DFT results

[DFT (r2SCAN)] Pt5IrGe2Si (space group Pm): density of states within about 0.2 eV of the Fermi level = 0.411 states/eV per atom
[DFT (PBE)] Cu₂OSe (space group P-4m2), under biaxial strain of +0.8% in the (001) plane: density of states within about 0.2 eV of the Fermi level = 0.443 states/eV per atom, mean Fermi velocity = 4.668 10⁵ m/s, energy relative to the unstrained cell = 0.547 meV/atom, mean in-plane stress, positive in tension = 0.807 GPa
[PBE+U] AgVTe3O12 (space group P2): lattice constant a = 5.180 Å, lattice constant b = 8.461 Å, lattice constant c = 5.273 Å, β of the conventional cell = 94.60 °
[DFT (PBE)] K₂PtSSe (space group Pmmm), under biaxial strain of -2.4% in the (001) plane: lowest optical phonon at the zone centre (negative if imaginary) = 34.93 cm⁻¹
[DFT (PBEsol)] RbC₈ (rubidium graphite) (space group P6/mmm), ε_biax = +2% in the (0001) plane, all other strains zero: mean distance to the nearest neighbour = 1.646 Å, shortest distance from Rb to its first shell of neighbours = 3.143 Å, longest distance from Rb to its first shell of neighbours = 3.143 Å
[DFT (r2SCAN)] CGeSnTa (space group R3m) (remark: doubtful: it includes the strain energy of another functional's geometry): formation energy = 0.41 eV per atom
[DFT (r2SCAN)] Fe₂MnPt (space group P-6m2): theoretical band gap = 0.00 eV
[DFT (PBEsol)] Co₂Ni₃Pd (space group P3m1), under biaxial strain of -3% in the (0001) plane: theoretical band gap = 0.00 eV
[Stillinger-Weber (force field)] Se₃TeZn₄ (space group Cm), uniaxial strain ε = +2% along [010]: volume = 24.5 Å³ per atom
[PBE+D3] As₂Ga₃P (space group P3m1): theoretical smallest direct gap = 0.534 eV
[DFT (LDA)] In₄S₂SeTe (space group P3m1): volume = 27.6 Å³ per atom
[hybrid DFT (HSE06)] Se₄SnTi (space group P2/m): theoretical band gap = 0.00 eV
[DFT (PBEsol)] Li4SrCS (space group P-6m2) (remark: doubtful: the gap is so narrow that the bands may be inverted): hole mass (harmonic mean over directions) = 0.708 m_e
[DFT (PBE)] Al3GaSe6 (space group R3): density = 4.861 g/cm³, mean distance to the nearest neighbour = 2.548 Å, lattice constant a = 6.489 Å, lattice constant c = 17.55 Å, mean distance from the Se site to its 4 nearest neighbours = 2.596 Å
[DFT (PBE)] Mo₃N₆Nb₂Ti (space group P3m1), under +4.5% shear between [11-20] and [1-100]: density of states within about 0.4 eV of the Fermi level = 0.427 states/eV per atom
[DFT (PBEsol)] β-quartz silicon(IV) oxide, 9 GPa (remark: doubtful): enthalpy relative to the P3121 structure = 102.0 meV/atom
[DFT (r2SCAN)] Ge₃O₈Si (space group C2): hole mass (harmonic mean over directions) = 2.778 m_e
[DFT (PBEsol)] MoO₆TaV₂ (space group R3), under uniaxial strain of +1% in the [0001] direction, other dimensions fixed: theoretical band gap = 0.00 eV
[DFT (LDA)] PbO (plumbous oxide), free-standing 2D crystal, biaxial in-plane strain ε = +1%: electron affinity = 2.45 eV
[AM05] FeHfO₆Sr₂ (space group Fm-3m), under biaxial strain of +0.8% in the (001) plane: net magnetic moment = 0.20 μB per atom
[DFT (PBEsol)] O₈Si₃Sn (space group P2/m): mean electron effective mass = 0.41 electron masses
[vdW-DF-C09] Co₂NiPt (space group Cmmm): net magnetic moment = 1.09 μB per atom
[DFT (LDA)] AsB₆Sb₅ (space group P3m1): density = 6.117 g/cm³, mean distance to the nearest neighbour = 2.199 Å, lattice constant a = 3.632 Å, lattice constant c = 17.79 Å, mean distance from the B site to its 4 nearest neighbours = 2.224 Å
[DFT (PBEsol)] FeNaNb₂O₆ (space group P4/mmm), 5 GPa (remark: doubtful: the cells may be in different spin or electronic states, so their differences needn't come from the stated change): net magnetic moment = 0.33 μB per atom